Task: estimate the HSE06 result for a (110)-oriented GaPd₂Sc surface (Fm-3m, no. 225) (6.7 Å thick film).
Answer: WF 4.13 eV

Task: estimate the r2SCAN result for a (001)-oriented IrSrO₄ surface (C2/c, no. 15) (7.6 Å thick film).
Answer: WF 5.28 eV

Q: What does TM give for the (010) surface of Sc3SiSe2 (C2/c) (17.2 Å film)?
A: The WF is 3.81 eV.

Q: What does PBEsol give for a (010)-oriented CuAg₅ surface (Cm, no. 8) (8.5 Å thick film)?
A: The WF is 4.30 eV.

Task: estimate the PBEsol result for the (110) surface of IrCo4 (I4/m) (7.9 Å film).
Answer: WF 4.32 eV

Task: estimate the vdW-DF3-opt1 result for a (110)-oriented half-Heusler IrTiAs surface (F-43m, no. 216) (8.3 Å thick film).
Answer: WF 4.45 eV

Task: estimate the r2SCAN result for a (110)-oriented film of ZnPd₂Ta (thickness ~8 Å, Co replacing the outermost Pd atoms) (remark: doubtful).
Answer: WF 4.49 eV

Q: What does PBEsol give for a (10-10)-oriented Zn₂PtY₃ surface (P-3m1, no. 164) (8.5 Å thick film)?
A: The WF is 3.49 eV.

Q: What does PBEsol give for a (010) film of MgPd3P (about 8 Å thick (on the ordered crystal's own axes), with Hg for the outermost Mg)?
A: The WF is 4.77 eV.

Q: What does HSE06 give for a (11-20)-oriented NiCo₂Fe surface (R3m, no. 160) (3.7 Å thick film) (remark: doubtful: the run may have ended in a false, metastable or unconverged electronic or spin state)?
A: The WF is 4.08 eV.

Task: estimate the r2SCAN result for a (100)-oriented film of RuCaP (thickness: approx. 12 Å, indexing: ordered cell, substitution: Sr for outermost Ca).
Answer: WF 2.62 eV

Task: estimate the PBEsol result for a (010)-oriented Bi₃SbTe₂ surface (C2/c, no. 15) (13.9 Å thick film).
Answer: WF 3.87 eV

Q: What does r2SCAN+SOC give for the (10-10) surface of Zr2Si (P-62m) (19.0 Å film)?
A: The WF is 3.62 eV.

Task: estimate the LDA result for a neutral Na vacancy in a sheet of NaTaOCl4 (28-atom cell) (remark: doubtful).
Answer: WF 7.96 eV

Q: What does TM give for a (001)-oriented WTa₂C₃ surface (I4/mmm, no. 139) (6.6 Å thick film)?
A: The WF is 3.63 eV.

Task: estimate the r2SCAN result for a (010)-oriented SnCuPd₄ surface (C2/m, no. 12) (8.6 Å thick film).
Answer: WF 4.39 eV

Q: What does HSE12 give for a (010)-oriented Al₅Co₆Ti surface (Cmmm, no. 65) (6.0 Å thick film)?
A: The WF is 4.62 eV.

Task: estimate the r2SCAN+rVV10 result for a (11-20)-oriented ZnAg₂La₆ surface (P-3m1, no. 164) (10.9 Å thick film).
Answer: WF 3.00 eV

Task: estimate the PBEsol result for a (100)-oriented InAu₂Pd surface (I-4m2, no. 119) (8.2 Å thick film).
Answer: WF 4.70 eV

Q: What does HSE06 give for a (010)-oriented film of IrTe₅ (thickness ~8 Å, S replacing the outermost Te atoms) (remark: doubtful)?
A: The WF is 5.37 eV.

Task: estimate the r2SCAN result for the Va_In⁰ defect (site 8 of 8) in a sheet of ordered InSe₀.₇₅S₀.₂₅ (simulation box of 32 atoms) (remark: doubtful).
Answer: WF 5.93 eV

Task: estimate the PBEsol result for a (110)-oriented AuUCsSe₃ surface (Cmcm, no. 63) (12.0 Å thick film).
Answer: WF 3.87 eV

Task: estimate the MS-PBEl result for a (100)-oriented film of Rh₅Ta₄ (thickness ≈ 8 Å, indexed as {110} in the underlying cubic cell, Ru substituted for the outermost Rh).
Answer: WF 3.75 eV

Q: What does r2SCAN give for a (100)-oriented Pt₂CoFe surface (I4/mmm, no. 139) (5.7 Å thick film)?
A: The WF is 4.99 eV.

Q: What does PBEsol give for a (101)-oriented Mo₅W₄Ta surface (P4/mmm, no. 123) (6.2 Å thick film)?
A: The WF is 3.99 eV.

Q: What does vdW-DF-C09 give for a (110)-oriented Pd₃CoFe₂ surface (P4/mmm, no. 123) (5.6 Å thick film)?
A: The WF is 4.58 eV.

Task: estimate the OFR2 result for a (110)-oriented Ni₂Nb₃ surface (I4/mmm, no. 139) (4.5 Å thick film).
Answer: WF 4.40 eV

Q: What does HSE06 give for a (10-10)-oriented AgPt₃Ca₄ surface (R-3m, no. 166) (4.3 Å thick film)?
A: The WF is 2.74 eV.

Task: estimate the BEEF-vdW result for the (001) surface of Ti2Sn (I4/mmm) (9.0 Å film).
Answer: WF 3.64 eV

Task: estimate the PBEsol result for a (0001)-oriented Al₄Ir₂Mn surface (R-3m, no. 166) (20.1 Å thick film).
Answer: WF 4.20 eV

Task: estimate the HSEsol result for a (100)-oriented AgAu₂Mn surface (I-4m2, no. 119) (6.0 Å thick film).
Answer: WF 4.51 eV

Q: What does r2SCAN+SOC give for a neutral Te vacancy (next to 3 Hf) in a sheet of Hf2TiTe6 (27-atom cell)?
A: The WF is 4.64 eV.